Calculated properties

Within r2SCAN+rVV10, scheelite-type LiBiF₄ is found to have a density of 6.31 g/cm³, an energy above competing phases of 11 meV/atom and a cohesive energy of 4.12 eV/atom. rhombohedral BaMg(CO₃)₂ (R-3c) was studied in r2SCAN, where its computed least direct gap equals 4.98 eV. Within r2SCAN+rVV10, tetragonal Cu₂ICl (I-42d) is found to have a formation energy of -0.36 eV per atom. Within r2SCAN, tetragonal KIr₂BeB (I4mm) is found to have a volume of 18.7 Å³ per atom. CuTaTc2S4 (P-1) was studied in r2SCAN, where its density equals 6.89 g/cm³, its energy above competing phases equals 15 meV/atom and its cohesive energy equals 5.32 eV/atom. Within r2SCAN, B2 HfRu (Pm-3m) is found to have a density of 13.82 g/cm³, an energy above competing phases of -295 meV/atom, a cohesive energy of 7.24 eV/atom and a states at Fermi level of 0.17 per eV per atom. Within r2SCAN, ZnTe with 35% CdTe, doped with 10^20.2 cm⁻³ P, grown at 1000 °C with anion share 0.25 is found to have a log10 of the holes per cm³ of 20.20 and a log10 of the compensating charge per cm³ of 17.02. Within r2SCAN, trigonal BaZnO₂ (P3₁21) is found to have a binding energy of a hydrogen-like donor of 40.84 meV, an orbital radius of a hydrogen-like donor of 12.9 Å and a static permittivity that screens a point charge of 13.6. tantalum-doped WSe₂ with a dopant concentration of 10^19.3 cm⁻³, grown at 600 °C and anion share 0.5 was studied in HSE06 defect energies with mass action, where its log10 of the holes per cm³ equals 18.35, its log10 of the solubility per cm³ equals 20.53 and its supersaturation equals -0.544 eV. Within r2SCAN, monoclinic LaVO₄ (P2₁/c) is found to have a net magnetic moment of 0.00 μB per atom. Within r2SCAN, InSnO3F (P42/m) is found to have a volume of 12.8 Å³ per atom. HfO2: monoclinic HfO2 with 1 Si added, and 1 Hf and 2 O removed, in charge state +2, structure a23e24 was studied in r2SCAN, where its energy from the start equals -0.20 eV.